First-principles data

1. NbN (P-6m2), dissolved Sb, rich limits set by the pure elements or spontaneous vacancies, ignoring other compounds: RPBE on r²SCAN geometries (remark: the same calculation in r2SCAN missed its lab check) equilibrium activation energy Q for diffusion via Nb vacancies in the Nb-rich limit, measured from its lowest-energy site 5.64 eV, activation energy for Nb-vacancy-mediated diffusion at equilibrium under N-rich conditions, referenced to the most stable site 3.73 eV
2. Nb2N (P-31m), V impurity, rich limits from the elemental reference phases or the onset of spontaneous vacancy formation, neglecting secondary compound phases: optB86b-vdW on r²SCAN geometries (remark: the same calculation in r2SCAN missed its lab check) equilibrium activation energy Q for diffusion via Nb vacancies in the Nb-rich limit, measured from its lowest-energy site 5.90 eV, activation energy for Nb-vacancy-mediated diffusion at equilibrium under N-rich conditions, referenced to the most stable site 4.32 eV
3. Nb4N3 (I4/mmm), Ag impurity, rich limits from the elemental reference phases or the onset of spontaneous vacancy formation, neglecting secondary compound phases: r²SCAN (remark: this method missed its lab check) equilibrium activation energy Q for diffusion via Nb vacancies in the Nb-rich limit, measured from its lowest-energy site 4.96 eV, activation energy for Nb-vacancy-mediated diffusion at equilibrium under N-rich conditions, referenced to the most stable site 3.33 eV